K3LuSb2 [Ibam]
functional: HSE06
calculated bandgap: 1.64 eV

NbSiO4 [I41/amd]
functional: r²SCAN+rVV10
ρ: 4.83 g/cm3
energy relative to competing phases: 87 meV per atom
cohesive energy (E_coh): 6.69 eV per atom

Rh3Zn5 [Pnma]
functional: r²SCAN+rVV10
volume per atom: 13.2 Å3/atom

MgMo2O7 [R-3m]
functional: r²SCAN+U
calculated minimum vertical gap between the valence and conduction bands: 4.05 eV